[r²SCAN] tetragonal platinum manganese in P4/mmm: formation energy = -0.76 eV/atom
[r2SCANh] monoclinic Al2 O13 Zr5 in P2/m: formation energy = -3.39 eV/atom
[r²SCAN] monoclinic silver hexathiohypodiphosphate in P2₁/c: formation energy = -0.27 eV/atom
[r2SCAN+rVV10] tetragonal As1 Be2 I1 in I-42d: formation energy = -0.27 eV/atom